DFT results

La4Zn2Ga (#166); DFT (PBEsol); lowest optical phonon frequency at Γ (imaginary shown as negative) 38.55 cm⁻¹
CdCu3O4 (#223); SevenNet-l3i5 (machine-learned potential); lowest optical phonon frequency at Γ (imaginary shown as negative) 111.2 cm⁻¹
MgLa2CoC (#123); HSE06 hybrid DFT; lowest optical phonon frequency at Γ (imaginary shown as negative) 33.73 cm⁻¹
C6N6O3 (P21/c), at 4 GPa; HSE06+D3(BJ); lowest optical phonon frequency at Γ (imaginary shown as negative) 32.75 cm⁻¹
Nb3HfSi2Sn2 (#187); DFT (PBEsol); lowest optical phonon frequency at Γ (imaginary shown as negative) 48.25 cm⁻¹
RbInS2 (#166); DFT (PBEsol); lowest optical phonon frequency at Γ (imaginary shown as negative) 70.70 cm⁻¹
vacancy-ordered double perovskite cesium titanium(IV) iodide; r2SCAN meta-GGA; lowest optical phonon frequency at Γ (imaginary shown as negative) 21.43 cm⁻¹; Δn (ne − no) 0.000
Fe3CoPtNi7 (#25); EAM (force field); lowest optical phonon frequency at Γ (imaginary shown as negative) 87.59 cm⁻¹
α-trilithium nitride, -1% biaxial strain in the (0001) plane; DFT (PBEsol); lowest optical phonon frequency at Γ (imaginary shown as negative) -103.0 cm⁻¹; average ε∞ 5.947; isotropically averaged refractive index n(λ → ∞) 2.439 [experimental value: unstrained Li3N (P6/mmm): refractive index 2.12 (at 589 nm, only one index listed)]
CaTl2Bi2 (I4/mmm); DFT (PBEsol); lowest optical phonon frequency at Γ (imaginary shown as negative) 16.66 cm⁻¹
In6Al2P3As5 (R3m); PET-OMat-S (machine-learned potential); lowest optical phonon frequency at Γ (imaginary shown as negative) 24.99 cm⁻¹
BaAu3Ni2 (#191); r2SCAN meta-GGA; lowest optical phonon frequency at Γ (imaginary shown as negative) 67.58 cm⁻¹